## CeTl3Sb2Te6 in C2/m
r²SCAN+rVV10 results
average Bader volume of Tl: 32.0 Å³
average Bader volume of Ce: 23.2 Å³
average Bader volume of Sb: 25.7 Å³
average Bader volume of Te: 40.8 Å³

## OsRa2H6 in Fm-3m
r²SCAN+SOC results
valence-band ΔSO: 0.25 eV
SOC-induced valence-band spin splitting: 0.00 meV
linear-in-k valence-band spin-splitting parameter: 0.00 eV Å
conduction band spin-splitting energy: 0.00 meV
k-linear conduction-band spin-splitting coefficient: 0.00 eV Å

## CdK3B5O10 in P21/c
DFT (r2SCAN) results
density-of-states mass of conduction electrons: 0.60 m₀
effective density of states for electrons at T = 300 K: 1.2e+19 cm⁻³
energy difference between the first and second conduction bands: 0.15 eV
hole effective mass: 13 m₀
density-of-states mass md* for holes: 9.6 m₀
hole effective density of states (Nv) at 300 K: 7.4e+20 cm⁻³

## TiTcFeSb in F-43m
DFT (r2SCAN) results
mean atomic volume: 14.6 Å^3/atom

## Rh2Mg5 in P63/mmc
DFT (r2SCAN) results
bulk modulus B0: 77 GPa

## MgPd2Al5 in Immm
DFT (r2SCAN) results
minimum palladium–aluminum bond distance d_min: 2.45 Å
minimum magnesium–palladium bond distance d_min: 2.82 Å

## Zr8O2N in P-3m1
DFT (r2SCAN) results
Bader partial charge averaged over Zr sites: 0.62 e
Bader partial charge averaged over O sites: -1.48 e
Bader partial charge averaged over N sites: -1.97 e

## Ag2LiNaI4 in I-4
r²SCAN+rVV10 results
formation energy per atom: -0.79 eV atom⁻¹